With r²SCAN, we obtain for trigonal KLiMg$_2$H$_6$ in P$\bar{3}$1m, #162 an E$_f$ of -0.3 eV atom⁻¹. With r²SCAN, we obtain for rhombohedral LiHf$_2$N$_2$Cl$_2$ in R$\bar{3}$m, #166 a net magnetization of 0.0 μB/atom. With PBE, we obtain for LiCaBi in Pnma a theoretical density of 5.37 g/cm3, an energy above the convex hull of competing phases of -99 meV/atom and a cohesive energy of 2.84 eV atom⁻¹. With r2SCAN+rVV10, we obtain for tetragonal KNa$_2$PS$_4$ in I$\bar{4}$2m, #121 an E$_f$ of -1.1 eV atom⁻¹. With r2SCAN+rVV10, we obtain for spinel MnFe2O4 in Fd-3m a net magnetization of 0.7 μB/atom. Experiment gives it a saturation moment per atom of 0.714 μB (extrapolated to 0 K). With r²SCAN, we obtain for CoBr2 in I-42d a V/N of 30 Å3/atom. With r2SCAN+rVV10, we obtain for NaSc2I6 (sodium scandium iodide) in P3, trigonal a reaction energy for release of solid iodine of 1.96 eV per I atom and a relative mass loss Δm/m$_0$ for the first I removal step of 72.6 %. Calculations on monoclinic Li$_4$Ag$_2$In in C2/m, #12 with r2SCAN+rVV10 yield an E$_f$ of -0.2 eV atom⁻¹. Calculations on orthorhombic Rb$_3$Mg$_2$HgBi$_3$ in Pmmn, #59 with r2SCAN+rVV10 yield a theoretical density of 5.95 g/cm3, an energy above the convex hull of competing phases of 27 meV/atom and a cohesive energy of 2.12 eV atom⁻¹. Calculations on monoclinic CuMn$_2$F$_6$ in P2$_1$/c, #14 with r²SCAN yield a net magnetization of 0.0 μB/atom. With r2SCAN+rVV10, we obtain for trigonal Y$_2$CuTe$_3$Cl in P3m1, #156 a V/N of 29 Å3/atom. Calculations on tetragonal Li$_2$ZnN$_2$ in P4$_2$/nmc, #137 with r²SCAN yield an E$_f$ of 0.1 eV atom⁻¹. With r²SCAN, we obtain for hexagonal Co$_3$Zn in P6$_3$/mmc, #194 a theoretical density of 8.83 g/cm3, an energy above the convex hull of competing phases of 83 meV/atom, a cohesive energy of 3.86 eV atom⁻¹ and a total DOS at the Fermi energy of 0.88 per eV per atom. Calculations on RbClO4 in Pnna with DD-r2SCANH with spin-orbit coupling yield an E$_g$^dir − E$_g$ (DD-r2SCANH) of 0.00 eV. Calculations on rhombohedral V$_2$CO in R$\bar{3}$m, #166 with PBE yield a V/N of 9 Å3/atom. With r2SCAN+rVV10, we obtain for orthorhombic HgCdSe$_2$ in P2$_1$2$_1$2$_1$, #19 a net magnetization of 0.0 μB/atom. Calculations on cubic ThFe$_4$P$_{12}$ in Im$\bar{3}$, #204 (gap: HSE06, wavelength: 589, thickness: 500) with r2SCAN with independent particles and HSE06's gap yield an ε$_∞$ (IPA) of 17.48. Calculations on trigonal SbAs$_2$ in P$\bar{3}$m1, #164 with r²SCAN yield a V/N of 25 Å3/atom. With r²SCAN, we obtain for cubic ReTeS in F$\bar{4}$3m, #216 a bulk modulus of 80 GPa. With GW (G₀W₀@HSE06), we obtain for monoclinic indium(II) selenide in C2/m, #12 (start: HSE06) a calculated energy band gap of 2.1 eV. Experimentally, InSe (phase not stated) has a band gap of 1.3 eV (298 K, direct, bulk). Calculations on Sc3B5C in Cmcm with r²SCAN yield a theoretical density of 3.84 g/cm3, an energy above the convex hull of competing phases of -2 meV/atom, a cohesive energy of 6.48 eV atom⁻¹ and a total DOS at the Fermi energy of 0.25 per eV per atom. With r2SCAN+U, we obtain for monoclinic FeCrO(PO$_4$) in C2/c, #15 a theoretical density of 4.12 g/cm3 and an energy above the convex hull of competing phases of 12 meV/atom. Calculations on tetragonal HfOsSi in P4/nmm, #129 with r²SCAN yield an E$_f$ of -0.7 eV atom⁻¹. With PBE, we obtain for fluorite-type PtSn$_2$ in Fm$\bar{3}$m, #225 a calculated energy band gap of 0.0 eV. With PBE, we obtain for cubic LiNbOsSi in F$\bar{4}$3m, #216 an E$_f$ of -0.5 eV atom⁻¹. With r²SCAN, we obtain for hexagonal Zr$_4$Al$_3$ in P6/mmm, #191 (spin polarisation off) a theoretical density of 5.36 g/cm3, a cohesive energy of 5.30 eV atom⁻¹ and a total DOS at the Fermi energy of 0.466 per eV per atom. As measured, Zr4Al3 (P6/mmm) has a density of 5.3 g/cm³ (given as specific gravity). Calculations on orthorhombic Y$_3$Al$_{11}$ in Immm, #71 with PBE yield an E$_f$ of -0.3 eV atom⁻¹. Calculations on triclinic CuFe$_2$TiO$_6$ in P1, #1 with r2SCAN+U yield a highest magnetic moment on any atom of 3.92 Bohr magnetons, a spontaneous magnetization of 1.02 T and an E(lowest non-FM order) − E(FM) of -52 meV per magnetic atom. With r²SCAN, we obtain for hexagonal TiWC$_2$ in P6$_3$/mmc, #194 an E$_f$ of -0.6 eV atom⁻¹. With r2SCAN+U, we obtain for monoclinic NaCrTcO$_4$ in Pm, #6 a calculated smallest direct band-gap energy E$_g$,dir of 1.97 eV. With r2SCAN+U, we obtain for monoclinic HgMn$_3$O$_6$ in C2/m, #12 a theoretical density of 6.34 g/cm3, an energy above the convex hull of competing phases of 7 meV/atom and a total DOS at the Fermi energy of 0.25 per eV per atom. Calculations on pyrite-type CdS$_2$ with r2SCAN+rVV10 yield a net magnetization of 0.0 μB/atom.